Calculated properties

coincidence interface of Al-terminated θ-CuAl2(001) with O-terminated α-quartz SiO2(0001), 3:5 heterointerface supercell, azimuthal angle 15°, misfit strain of 3.5% and -0.4% accommodated in SiO2
functional: DFT (r2SCAN)
remark: this method missed its lab check; an idealized interface; the partner is strained, as a thick film wouldn't be; a lower structure may exist; the partner has distorted; the bare oxygen-rich face may have a lower form
work of adhesion: 5.77 J/m²
work of separation (each face keeping its interfacial atoms): 5.77 J/m²

the coincidence interface of W(110) with N-terminated TiN(111), matched at 14:13 surface cells, rotated by 0.8°, TiN strained by 0.8% and -2.2%
functional: DFT (PBEsol)
remark: the same calculation in r2SCAN missed its lab check; an idealized interface
work of adhesion: 5.53 J/m²
work of separation (each face keeping its interfacial atoms): 5.85 J/m²

Si-terminated fluorite CoSi2(111) / one sheet of graphene / Si-terminated fluorite CoSi2(111) junction, listed from the bottom up, matched at 3:7:3 surface cells, each crystal's close-packed rows turned from the last one's by 11° then 11°, the two leads aligned, taking the sheet's zigzag rows
functional: r2SCAN+rVV10
remark: the same calculation in r2SCAN missed its lab check; an idealized interface
work of adhesion (between the graphene and the upper CoSi2): 0.40 J/m²

the hcp Ti(0001) / Al-terminated θ-CuAl2(110) junction, listed from the bottom up, matched at 3:1 surface cells, strained by up to 3%, close-packed rows parallel
functional: DFT (PBEsol)
remark: the same calculation in r2SCAN missed its lab check; an idealized interface
work of adhesion (between the lower Ti and the upper CuAl2): 3.62 J/m²

hcp–bcc heterophase boundary joining Ru(0001) to Mo(110), most stable of 3 small samples, stacked bottom to top, 15:14 surface unit cells, max. strain 1.4%, 11° twist between close-packed directions, the two interfacial planes randomly intermixed (~25% of atoms exchanged)
functional: RPBE
remark: the same calculation in r2SCAN missed its lab check; the mixing is imposed, and needn't be stable
work of adhesion (between the lower Ru and the upper Mo, including the energy of unmixing): 4.22 J/m²

coincidence interface of NiAl(110) with bcc Ta(110), heterointerface cell of 2:3 surface cells at 0°, Ta lattice strained to fit by 0.1% and 0.1%
functional: r2SCAN+rVV10
remark: the same calculation in r2SCAN missed its lab check; an idealized interface
work of adhesion: 4.36 J/m²
work of separation (each face keeping its interfacial atoms): 4.36 J/m²

the hcp Ru(0001) / 4 atomic planes of hcp Ti(0001) / hcp Ru(0001) junction, listed from the bottom up, matched at 16:13:16 surface cells, strained by up to 1.5%, each crystal's close-packed rows turned from the last one's by 14° then 14°
functional: DFT (r2SCAN)
remark: this method missed its lab check; an idealized interface
work of adhesion (between the Ti and the upper Ru): 5.01 J/m²

hcp Ru(0001) / Mo-terminated A15 Mo3Al(001) junction, written bottom/top, 15:4 surface unit cells matched, mismatch strain up to 1.7%, each crystal twisted by 14° from the previous one (close-packed rows)
functional: DFT (PBEsol)
remark: the same calculation in r2SCAN missed its lab check; an idealized interface; a lower structure may exist
work of adhesion (between the lower Ru and the upper Mo3Al): 5.12 J/m²

the fcc Ir(111) / 4 atomic planes of fcc Rh(111) / fcc Ir(111) junction, listed from the bottom up, strained by up to 0.8%, close-packed rows parallel, the two leads aligned
functional: DFT (r2SCAN)
remark: this method missed its lab check; an idealized interface; it has moments that may be an artifact
work of adhesion (between the Rh and the upper Ir): 4.86 J/m²

fcc Ir(111) / 1 atomic plane of rock-salt TiN(001) / fcc Ir(111) junction, bottom-up layer order, 16:11:16 surface meshes in the common cell, largest strain 2.4%, in-plane misorientation of close-packed rows 4° between layers 1 and 2 and 4° between layers 2 and 3, crystal axes of the two leads aligned
functional: DFT (r2SCAN)
remark: this method missed its lab check; an idealized interface
work of adhesion (between the TiN and the upper Ir): 2.27 J/m²

bcc Mo(110) / Ca-terminated CrB-type CaSi(010) junction, written bottom/top, 15:6 surface unit cells matched, mismatch strain up to 0.5%, each crystal twisted by 19° from the previous one (close-packed rows)
functional: DFT (r2SCAN)
remark: this method missed its lab check; an idealized interface; a lower structure may exist
work of adhesion (between the lower Mo and the upper CaSi): 1.53 J/m²

the fcc Rh(111) / 7 atomic planes of hcp Ti(0001) / fcc Rh(111) junction, listed from the bottom up, matched at 16:13:16 surface cells, strained by up to 1%, each crystal's close-packed rows turned from the last one's by 14° then 14°, the two leads twinned
functional: DFT (r2SCAN)
remark: this method missed its lab check; an idealized interface
work of adhesion (between the Ti and the upper Rh): 5.46 J/m²

the bcc W(110) / Mo-terminated A15 Mo3Al(001) junction, listed from the bottom up, matched at 14:4 surface cells, strained by up to 2.6%, close-packed rows parallel
functional: DFT (r2SCAN)
remark: this method missed its lab check; an idealized interface
work of adhesion (between the lower W and the upper Mo3Al): 4.90 J/m²

CsCl-type RuAl(110) / 4 atomic planes of Mo2N (fcc metal with ordered N in half of its octahedral holes)(001) / CsCl-type RuAl(110) junction, bottom/middle/top, surface cell ratio 7:5:7, ε_max = 1.2%, in-plane rotation of close-packed rows between adjacent crystals 9° (lower interface), 9° (upper interface)
functional: RPBE
remark: the same calculation in r2SCAN missed its lab check; an idealized interface
work of adhesion (between the Mo2N and the upper RuAl): 2.58 J/m²

fcc Cu(111)/TiN(111)/fcc Cu(111) junction with 15 atomic layers of N-terminated rock-salt TiN, bottom-up layer order, 13:9:13 surface meshes in the common cell, largest strain 1%, in-plane misorientation of close-packed rows 14° between layers 1 and 2 and 14° between layers 2 and 3, crystal axes of the two leads aligned
functional: DFT (PBEsol)
remark: the same calculation in r2SCAN missed its lab check; an idealized interface
work of adhesion (between the TiN and the upper Cu): 2.17 J/m²

the bcc Ta(110) / bcc W(110) junction, listed from the bottom up, strained by up to 2.1%, close-packed rows parallel
functional: DFT (r2SCAN)
remark: this method missed its lab check; an idealized interface
work of adhesion (between the lower Ta and the upper W): 6.51 J/m²